DFT results

atomic phosphorus on the (100) surface of ferromagnetic nickel, 1.8 P atoms/nm², most stable site by rev-vdW-DF2 → P height above the topmost atoms of the clean surface 1.29 Å, minimum P–Ni interatomic distance 2.18 Å, P Bader charge -0.09 e, change in the total magnetic moment of the slab -1.6 Bohr magnetons
an extra H atom in amorphous TaC, in one cell, at the highest saddle of the easiest endless path, with nearby atoms C 1.44, Ta 1.86, Ta 1.88 Å away, without zero-point energy by RPBE on rescaled r2SCAN geometries (remark: not checked against measurements; the glass itself settled at a site, which makes this unsure; for H in metallic glasses such barriers are mostly above the measured ones; a learned potential made the glass) → diffusivity activation energy (Ea) 1.70 eV
the reaction Rh(cod)(Cp)* → Rh(Cp)* + cod* on Rh(211) precovered with 11.2 H per nm², 1.78 nm² cell, cod: 1,5-cyclooctadiene by rev-vdW-DF2 (remark: this method missed its lab check on clean surfaces' barriers; an adsorbate's ring lies on the surface, and has nearly left its metal; DFT didn't follow the whole path) → energy barrier for the surface reaction from the adsorbed initial state 1.79 eV
interstitial Si in amorphous Ru80P20, relaxed from the largest voids, mean over sites by RPBE on r2SCAN geometries (remark: the same calculation in r2SCAN missed its lab check; a learned potential made the glass; some hops end in hardly any well; other atoms move most in some hops; single hops understate the barrier to diffusion) → single-hop diffusion barrier, easiest hop 0.78 eV